First-principles data

formula, space group, case, theory, remark, result
beta-gallium sesquioxide, C2/m, "Hf-vacancy pair (Hf_Ga–V_Ga), at Ga sites with 4 O neighbors (average 1.84 Å) and 4 O neighbors (average 1.84 Å), spin moment 2 μB in the 0 charge state and 1 μB in the -1 charge state", DD-r2SCAN + one-dimensional multiphonon theory with HSE06 coupling, "it has rearranged away from the named sites; one charge is never the lowest (negative U); the host also self-traps holes; from an extrapolated curve; other routes probably dominate; such values missed their lab check badly, and real capture can be far faster", σ_p(T = 300 K) for direct multiphonon capture of a hole at a defect of charge -1 9.8e-18 cm²
cubic yttrium sesquioxide, -, "Co replacing Y (Co_Y), Y site with 6 O ligands, mean bond length 2.28 Å, net spin moment 3 μB when the charge is -1 and 2 μB when it is -2, metastable geometry at charge -1", r2SCAN + one-dimensional multiphonon theory with HSE06 coupling, "a real capture probably passes through an excited state; one vibration describes it poorly; the carrier changes its orbital on the way; from an extrapolated curve; such values missed their lab check badly, and real capture can be far faster", "σ_n (direct multiphonon, 300 K, q = -1) 1e-18 cm²"
sinoite (disilicon dinitride oxide), -, "Ti replacing Si (Ti_Si), spin magnetic moments of 2 and 1 μB in charge states -2 and -3, respectively, metastable in charge state -2", r2SCAN + one-dimensional multiphonon theory with HSE06 coupling, "one charge is never the lowest (negative U); a lower electronic state was found; the repulsion is overstated; such values missed their lab check badly, and real capture can be far faster", "σ_n (direct multiphonon, 300 K, q = -2) 7.2e-23 cm²"
theta-aluminum(III) oxide, -, "Si replacing Al (Si_Al), Al site in a shell of 4 O, mean radius 1.77 Å, charge states +1 and 0 with net moments of 0 μB and 1 μB respectively", r2SCAN + one-dimensional multiphonon theory with HSE06 coupling, "one charge is never the lowest (negative U); such values missed their lab check badly, and real capture can be far faster", σ_p(T = 300 K) for direct multiphonon capture of a hole at a defect of charge 0 2.3e-23 cm²